When a Hf substitutional on Zr adjacent to an Y substitutional on Zr (Hf_Zr–Y_Zr) in monoclinic zirconium(IV) oxide [P2_1/c] (charge +1, spin 1, about C1 symmetry, nucleus: Zr with 7 O at 2.09 to 2.18 Å, 2.18 Å from the atom with the most spin) is calculated with HSE06 (remark: the sign means little, as η is near 1), the e²qQ/h (⁹¹Zr) is 22.9 MHz and the quadrupole asymmetry parameter is 0.94.